{"compound": "Cr2Ti3CN4", "space_group": "R3m", "system": "V substituting for Ti (site 3 of 3), 1 in 12", "method": "r2SCAN", "remark": "doubtful", "energy of substitution [eV]": 1.28}
{"compound": "Ni2PtF8", "space_group": "C2/m", "method": "r2SCAN", "remark": "not the ground state; doubtful", "effective mass of electrons [mₑ]": 1.94}
{"compound": "C11b molybdenum digermanide", "system": "Au incorporated on the Mo sublattice (Au_{Mo}), site fraction 1/16", "method": "r²SCAN+SOC", "electronic DOS in a window of about ±0.4 eV centered on the Fermi energy [states/eV per atom]": 0.210}
{"compound": "Ag2HgSiSe3Te", "space_group": "Cm", "system": "(010) slab, 12.5 Å thick layer", "method": "HSE06", "average nearest-neighbor distance ⟨dNN⟩ [angstrom]": 2.441, "slab thickness d between the centres of the outermost atoms [angstrom]": 12.26, "separation of the closest pair of atoms [angstrom]": 2.208}
{"compound": "SrGa4O7", "space_group": "C2/c", "system": "Sn incorporated on the Ga sublattice (Sn_{Ga}) (site 1 of 2), site fraction 1/8", "method": "PBEsol", "energy of substitution [eV]": 2.18}
{"compound": "Y2PdGa", "space_group": "Fm-3m", "system": "neutral Pd-site vacancy (V_{Pd}), 32-atom host supercell", "method": "HISS", "electronic DOS in a window of about ±0.4 eV centered on the Fermi energy [states/eV per atom]": 0.441}
{"compound": "HgZn2STe2", "space_group": "P3m1", "system": "neutral Te-site vacancy (V_{Te}) (next to 3 Hg and 1 Zn), 24-atom host supercell", "method": "r²SCANh", "theoretical width of the largest electronic gap close to EF [eV]": 0.703, "theoretical gap between the highest occupied and lowest unoccupied levels [eV]": 0.703}
{"compound": "Ti6Ga2As", "space_group": "P-62m", "system": "Li substituting for Ga, 25% Li", "method": "r2SCAN", "electronic DOS in a window of about ±0.4 eV centered on the Fermi energy [states/eV per atom]": 0.917}
{"compound": "CuIrS2", "space_group": "P2/m", "system": "(100) surface, 17.7 Å film", "method": "vdW-DF2", "E_vac − E_CBM [eV]": 3.53}
{"compound": "Ni3CuSn3", "space_group": "Cm", "system": "(010) surface, 4.0 Å film", "method": "r2SCAN", "surface formation energy [J/m2]": 1.10}
{"compound": "YFe2Ge2", "space_group": "I4/mmm", "method": "CHGNet 0.3.0 (machine-learned potential)", "atomic volume [Å³/atom]": 16.3}
{"compound": "Ca2PdAl3", "space_group": "P6_3/mmc", "system": "(10-10) slab, 4.8 Å thick layer", "method": "vdW-DF3-opt2", "remark": "doubtful: it includes the strain energy of another functional's geometry", "surface formation energy [J/m2]": 1.02}